Calculated properties

Experimentally, CuInTe2 (I-42d) has a band gap of 1.01 eV (chalcopyrite).
Q: What does hybrid DFT (HSE06) give for chalcopyrite CuInTe2?
A: The theoretical direct gap Eg^dir is 0.88 eV.

Task: estimate the DFT (PBE) result for TiAl3-type TaGa3.
Answer: formation enthalpy -0.16 eV/atom

Q: What does DFT (r2SCAN) give for tetragonal Ag2BeSiTe4 [No. 82]?
A: The ρ is 5.64 g/cc, the decomposition energy ΔEd (compound minus competing phases) is -9 meV per atom and the cohesive energy (E_coh) is 3.11 eV/atom.

Task: estimate the the Bethe-Salpeter equation (on r2SCAN's bands) result for Cs2Zr2O5 [C2/m] (gap: G0W0).
Answer: BSE-calculated electron–hole binding energy of the lowest-lying spin-singlet exciton 1.180 eV, energy spacing from the lowest singlet exciton (S1) to the first nondark one 0.000 meV and exciton singlet–triplet splitting 60.4 meV